According to DFT-HSE06, Sr_Hf-Ta_Hf in HfO₂ (hafnium oxide) (Pca2₁, No. 29) (remark: the host may rearrange around Sr_Hf–Ta_Hf(+2); the host may rearrange around Sr_Hf(+1)) has a binding energy Eb ((Sr_Hf-Ta_Hf)•• from Sr_Hf• + Ta_Hf•, energy cost of separating the pair) of 0.13 eV.